First-principles data

formula; symmetry; method; result
half-Heusler AgMgSb; -; r2SCAN+rVV10; "states at the Fermi level per eV per atom of its element (Ag 4d) 0.036; states at the Fermi level per eV per atom of its element (Sb 5s) 0.017; states at the Fermi level per eV per atom of its element (Sb 5p) 0.17"
Y2TiRuSi2; P-4m2; DFT-r2SCAN; "states at the Fermi level per eV per atom of its element (Y 4d) 0.52; states at the Fermi level per eV per atom of its element (Ti 3d) 0.76; states at the Fermi level per eV per atom of its element (Ru 4d) 0.68; states at the Fermi level per eV per atom of its element (Si 3p) 0.16"
CFeMgRh2; P4/mmm, No. 123; DFT-r2SCAN; "states at the Fermi level per eV per atom of its element (Fe 3d) 1.74; states at the Fermi level per eV per atom of its element (Rh 4d) 0.98; states at the Fermi level per eV per atom of its element (C 2p) 0.19"
Ca2Pd4AlGe3; P-4m2; DFT-r2SCAN; "states at the Fermi level per eV per atom of its element (Ca 3d) 0.41; states at the Fermi level per eV per atom of its element (Pd 4d) 0.30; states at the Fermi level per eV per atom of its element (Al 3p) 0.48; states at the Fermi level per eV per atom of its element (Ge 4s) 0.038; states at the Fermi level per eV per atom of its element (Ge 4p) 0.57"
In4SrZn; Cmcm, No. 63; DFT-r2SCAN; "states at the Fermi level per eV per atom of its element (Sr 4d) 0.31; states at the Fermi level per eV per atom of its element (Zn 3d) 0.009; states at the Fermi level per eV per atom of its element (In 5s) 0.10; states at the Fermi level per eV per atom of its element (In 5p) 0.27"
Fe4ScV; F-43m, No. 216; DFT-r2SCAN; "states at the Fermi level per eV per atom of its element (Sc 3d) 0.47; states at the Fermi level per eV per atom of its element (V 3d) 0.94; states at the Fermi level per eV per atom of its element (Fe 3d) 0.54"
omega-Al7Cu2Rh; -; DFT-r2SCAN; "states at the Fermi level per eV per atom of its element (Rh 4d) 0.16; states at the Fermi level per eV per atom of its element (Cu 3d) 0.068; states at the Fermi level per eV per atom of its element (Al 3p) 0.19"
Cu3Sc2Zn; P6_3/mmc, No. 194; DFT-r2SCAN; "states at the Fermi level per eV per atom of its element (Sc 3d) 1.07; states at the Fermi level per eV per atom of its element (Cu 3d) 0.11; states at the Fermi level per eV per atom of its element (Zn 3d) 0.013"
Fe5P3Zr; Pnma, No. 62; DFT-r2SCAN; "states at the Fermi level per eV per atom of its element (Zr 4d) 0.39; states at the Fermi level per eV per atom of its element (Fe 3d) 0.58; states at the Fermi level per eV per atom of its element (P 3p) 0.069"
Fe3Ni13; Amm2; DFT-r2SCAN; "states at the Fermi level per eV per atom of its element (Fe 3d) 0.44; states at the Fermi level per eV per atom of its element (Ni 3d) 0.92"
Ag3Bi2SnTe6; C2/m; r2SCAN+rVV10; states at the Fermi level per eV per atom of its element (Te 5p) 0.23
Au2Ca5Pd; Pbam, No. 55; DFT-r2SCAN; "states at the Fermi level per eV per atom of its element (Ca 3d) 0.41; states at the Fermi level per eV per atom of its element (Pd 4d) 0.043; states at the Fermi level per eV per atom of its element (Au 5d) 0.031"
Fe4Ir15Mn; P4/mmm, No. 123; DFT-r2SCAN; "states at the Fermi level per eV per atom of its element (Mn 3d) 0.46; states at the Fermi level per eV per atom of its element (Fe 3d) 0.45; states at the Fermi level per eV per atom of its element (Ir 5d) 0.79"
CuPdSi2Y; I-4m2, No. 119; DFT-r2SCAN; "states at the Fermi level per eV per atom of its element (Y 4d) 0.46; states at the Fermi level per eV per atom of its element (Pd 4d) 0.20; states at the Fermi level per eV per atom of its element (Cu 3d) 0.12; states at the Fermi level per eV per atom of its element (Si 3p) 0.28"
Mg5PtRh4; P4/mmm, No. 123; DFT-r2SCAN; "states at the Fermi level per eV per atom of its element (Rh 4d) 0.55; states at the Fermi level per eV per atom of its element (Pt 5d) 0.18"
AsPtV6; Pm-3, No. 200; DFT-r2SCAN; "states at the Fermi level per eV per atom of its element (V 3d) 1.25; states at the Fermi level per eV per atom of its element (Pt 5d) 0.40; states at the Fermi level per eV per atom of its element (As 4s) 0.016; states at the Fermi level per eV per atom of its element (As 4p) 0.14"